Computed values

When Hg4S3Se (Pmn21) is calculated with TASK, the effective mass of electrons is 0.05 mₑ.

We ran PBEsol on Br3F4IRb4 (Amm2) and found that its effective mass of electrons is 0.96 mₑ.

We ran r2SCAN on AgAlCa2S4 (I-42m) and found that its effective mass of electrons is 0.30 mₑ.

We ran optB88-vdW on Ba3O4Pt (I4/mmm) (remark: doubtful) and found that its effective mass of electrons is 0.51 mₑ.

When Cd4SnSiO8 (I-4) is calculated with r2SCAN+D3(BJ)-ATM, the effective mass of electrons is 0.27 mₑ.

We ran r2SCAN on SSe2Y2 (Immm) and found that its effective mass of electrons is 0.45 mₑ.

When BeCd3TeSe3 (R3m) is calculated with PBEsol, the effective mass of electrons is 0.10 mₑ.

We ran mTASK on Al3InP2Sb2 (R3m) and found that its effective mass of electrons is 0.19 mₑ.

When AlCa2NbO6 (Fm-3m) is calculated with r2SCAN, the effective mass of electrons is 0.87 mₑ.

When LuO3Sb (R3m) is calculated with rVV10, the effective mass of electrons is 0.65 mₑ.

We ran SOGGA11 on Ga4Mn3ReSi4 (I4mm) (remark: doubtful: the gap is so narrow that the bands may be inverted) and found that its effective mass of electrons is 1.04 mₑ.

We ran r2SCAN on S2TeZn3 (P3m1) and found that its effective mass of electrons is 0.17 mₑ.